Cd2Zn4S5Se (R3m) by PBE0 → cell volume per atom 22.2 Å³ per atom
A15 niobium-germanium (Pm-3n, #223), +1.5% uniaxial strain along [001] by r²SCAN → calculated energy band gap 0.00 eV [measured: unstrained Nb3Ge (A15, Pm-3n): band gap 0 eV (a metal, no gap)]
SeTeTi (F-43m, #216) by DFT-LDA → density of states within about 0.4 eV of the Fermi energy 0.520 states/eV per atom
GeNaSb (P3m1, #156) by WC → lowest ω_opt(Γ) (< 0 if imaginary) 100.0 cm-1
BiIn6Sb2SeTe2 (C2/m, #12) by DFT-LDA (remark: doubtful: it includes the strain energy of another functional's geometry) → mixing energy relative to In6Sb3Te2Se and In6Bi3Te2Se in the C2/m structure -0.452 meV/atom
Sr3HfTi2Pt6 (Cmmm) by r²SCAN → cell volume per atom 20.3 Å³ per atom
Pb2H2O2ClBr (P3m1) by OFR2 → average electron effective mass 0.55 m₀
HfIn9Zr2 (Fmmm, #69) by GGA-PBEsol → density of states within about 0.4 eV of the Fermi energy 0.378 states/eV per atom, Voigt–Reuss–Hill shear modulus 55.39 GPa, aggregate Young's modulus Y (VRH) 137.5 GPa, maximum zone-centre phonon frequency ω_max of the modelled cell 196.0 cm-1, mixing energy relative to ZrIn3 and HfIn3 in the I4/mmm structure -0.382 meV/atom, Voigt-Reuss-Hill Poisson ratio ν_VRH 0.241